First-principles data

Formula & Space group & Functional & ΔHf [eV atom⁻¹] & experiment \\
\hline
orthorhombic Ti₁₁N₁₃ & Fmmm & r2SCAN & -1.78 & - \\
rhombohedral Cs₂Ga₇Te & R3̄m & r²SCAN+rVV10 & -0.39 & - \\
cubic Pt₃Sb & Pm3̄m & r2SCAN & -0.09 & - \\
Ba3Ho2O5Cl2 & I4/mmm & r2SCAN & -3.36 & - \\
rhombohedral ScTi₂GeN₂ & R3̄m & r2SCAN & -1.58 & - \\
trigonal Li₁₄Pt₅B₁₀C₁₀ & P3m1 & r²SCAN+D4 & -0.46 & - \\
MnBrCl & Pmmn & r²SCAN+rVV10 & -1.37 & - \\
monoclinic Fe₂(SeO₃)₂(SeO₄) & C2/c & r²SCAN+U & -1.11 & - \\
cubic Be₄B₆O₁₃ & I4̄3m & r²SCANh & -2.71 & - \\
BaHfN2 & R-3m & r2SCAN & -1.37 & - \\
Y3Zr2Sn3 & P63/mcm & r2SCAN & -0.76 & - \\
triclinic Bi₂O₃ & P1̄ & r2SCAN & -1.25 & Bi2O3 (P21/c): formation enthalpy = -138 kcal/mol (298 K) \\
rhombohedral LuCoScSbI₂ & R3m & r²SCAN+rVV10 & -1.02 & - \\
orthorhombic SrRhSn₄ & Cmcm & r2SCAN & -0.47 & - \\
hexagonal HfMoB₄ & P6/mmm & r2SCAN & -0.66 & - \\
monoclinic OsRh₁₅Ge₈ & Pm & LDA & -0.43 & - \\